First-principles data

[PBEsol] V5GaGe2 (space group C2/c, No. 15), neutral vanadium vacancy (Vac_{V}) (6-fold site), 32-atom host supercell, chemical potentials taken from the elemental phases: formation energy E_f = 2.47 eV
[r2SCAN] Ba3V2O8 (space group R-3m, No. 166), Ir incorporated on the vanadium sublattice (Ir_{V}), on 1 of 8 sublattice sites: unit cell dimension a = 5.806 Å, cell parameter along the c axis = 21.38 Å, mean dopant–neighbour distance over the 4 closest atoms = 1.866 Å, change in cell volume per atom = 0.471 %
[r2SCAN+rVV10] NbPdSi (110) (space group Pnma, No. 62), 6.5-Å-thick slab (remark: doubtful: it includes the strain energy of another functional's geometry): E_surf = 2.60 J m⁻²
[PBEsol] La2Cu3CdSn4 (space group P-4m2): R at 589 nm = 57.62 %, refractive index at a wavelength of 589 nm = 3.204, absorption index k at 589 nm = 3.545, refractive index at a wavelength of 193 nm = 0.984, absorption index k at 193 nm = 2.318